DFT results

| Formula | Case | Theory | Remark | Result |
|---|---|---|---|---|
| H atom in an interstitial position near the boundary between nitrided SiO2 and 4H-SiC polar faces | 1.0 Å into the amorphous SiO2 from interface 2, the C face, (000-1), of 4H-SiC against nitrided SiO2, bonded to 1 O at charge +1, bonded to 1 O at charge -1 | r2SCAN meta-GGA | one site in one model; the H stays a proton, with its electrons on the stack's own atoms; the same calculation in HSE06 missed its lab check | effective correlation energy U (negative for negative-U behavior), charge state 0 0.83 eV |
| an interstitial O2 molecule in amorphous InGaZnO4 of low density (5.24 g/cm³) | at a site beside a void where it rests at charge 0 as a triplet O2 molecule, with O bonded to no metal, and O bonded to Zn at 2.40 Å | r2SCAN meta-GGA | a learned potential made the glass; not checked against measurements, and a related check on crystals missed; one site in one model | correlation energy U 0.19 eV |
| Si(110)/SiO2 interface, model 2 | Si dangling bond (backed by three Si, a centre of the Pb family) near the interface, d_int = 2.2 Å (in Si, from interface #2) | TASK | one site in one model; the same calculation in HSE06 failed its lab check | effective correlation energy U (negative for negative-U behavior), charge state 0 0.72 eV |
| interstitial O in a non-crystalline In-Ga-Zn mixed oxide (In:Ga:Zn = 1:3:2 by moles of metal) | at a site where it rests at charge 0 as a peroxide ion, with O bonded to Zn at 2.06 Å, In at 2.16 Å, Zn at 2.17 Å, and O bonded to Zn at 1.94 Å, Zn at 1.99 Å | DD-PBE0 | a learned potential made the glass; not checked against measurements, and a related check on crystals missed; a single hole may be bound too weakly; one site in one model | correlation energy U -0.39 eV |
| O vacancy near the monoclinic-HfO2(001)/amorphous-SiO2 interface | depth 3.4 Å into m-HfO2 measured from interface 1, 3 Hf neighbours | r2SCAN meta-GGA | one site in one model; the same calculation in HSE06 missed its lab check | effective correlation energy U (negative for negative-U behavior), charge state -1 -0.23 eV |
| substitutional nitrogen impurity (N_O) in an amorphous oxide of In and Ga in the atomic ratio 1:1 | O site, originally CN = 3 with r(O–Ga) = 1.88, 1.93 Å and r(O–In) = 2.17 Å | DD-PBE0 | a learned potential made the glass; not checked against measurements, and a related check on crystals missed; a single hole may be bound too weakly; one site in one model | correlation energy U -0.43 eV |